- clean (100) surface of MgO, surface Mg atom (bonded to 5 O, and to Cl of the adsorbate; 0.2 Å above the adsorbate-free surface's top heavy atom) beside reacted HCl (split into Cl (on Mg) and H (on O)), surface coverage 0.71 nm⁻²: PBEsol ΔSCF on r2SCAN+rVV10 geometries (remark: its lab check passed, but had no case like this; its calibration, in a metal, may not carry over; other products may be lower) core-level Mg 2p3/2 binding energy (from the vacuum level of the adsorbate-free surface, calibrated to one measured line) 53.70 eV
- OH-terminated m-HfO₂(1̄11) (terminal OH: 2.3 nm⁻², bridging OH: 2.3 nm⁻²), Mg atom (bonded to 6 C, and to 2 O of the surface) of intact adsorbed MgCp2, surface coverage 0.76 nm⁻²: PBEsol ΔSCF on r2SCAN+rVV10 geometries (remark: its lab check passed, but had no case like this; partly dissociated, with a bond stretched by over 18%; its calibration, in a metal, may not carry over) core-level Mg 2p3/2 binding energy (from the vacuum level of the adsorbate-free surface, calibrated to one measured line) 55.17 eV